At the DFT (r2SCAN) level, KGaO2 (potassium metagallate) (space group #46) shows a magnetic moment of 0.00 Bohr magnetons per atom.

According to DFT (r2SCAN), Fe2VSi (space group Fm-3m) has a rigidity modulus of 132 GPa and an E of 326 GPa.